Computed values

crystal  system  method  remark  result
clean Mo(110)  reaction [C4H7O]* + Mo(cht)(CO)3 → [C4H7O]Mo(cht)(CO)2* + CO (Mo(cht)(CO)3 = tricarbonyl(cycloheptatriene)molybdenum) at a full inhibitor layer of butanal (bound by butanal → C4H7O* + ½ H2; 5.9 per nm²), less one molecule per cell,, 1.54 nm² cell  r2SCAN+rVV10  not checked against measurements; a spectator ligand has slipped on or left its metal; an unconfirmed saddle  ΔE‡ relative to the separated reactants 1.96 eV; activation barrier from the adsorbed state 2.63 eV
amorphous SiO2 with one OH group to six Si (modelled as Si36O75H6)  reaction Si-O + HCl → Si-Cl + H-O of one molecule with one Si-O bond, mean over 3 typical bonds  r2SCAN+rVV10  barely checked against measurements; the glass is a bond-switching model; probably about 0.2 eV too low, to judge by coupled cluster on molecules; at some sites the attacked bond doesn't fully break; at some sites it includes a lasting rearrangement of the glass  energy of the transition state with respect to the separated reactants (free molecule and glass) 1.61 eV
amorphous SiO2 with 4.1 OH/nm²  reaction O-H* + HfCp2Cl2 → O-Hf(C5H5)2Cl* + HCl (HfCp2Cl2 = dichlorobis(cyclopentadienyl)hafnium) at a full inhibitor layer of acetic acid (bound by AcOH + OH* → C2H3O2* + H2O; 3.4 per nm²), less one molecule per cell,, 1.45 nm² cell  HSE06-D3(BJ)//r2SCAN+rVV10  not checked against measurements; an unconfirmed saddle; one patch of a glass that a learned potential made; the slab has a lower form  ΔE‡ relative to the separated reactants 0.06 eV; activation barrier from the adsorbed state 1.14 eV; shift of the transition-state energy by the inhibitor, inhibited less uninhibited surface, each at its best site 0.52 eV
clean Cu(111)  reaction Hf(NMe2)4 → Hf(NMe2)3* + NMe2* (Hf(NMe2)4 = tetrakis(dimethylamido)hafnium) at a full inhibitor layer of pyridine (bound by pyridine → C5H4N* + ½ H2; 4.7 per nm²), 1.48 nm² cell  optB88-vdW//r2SCAN+rVV10  not checked against measurements; from a constrained structure, not a true saddle; the inhibitors move aside, over an unknown barrier  ΔE‡ relative to the separated reactants 3.43 eV; activation barrier from the adsorbed state 4.25 eV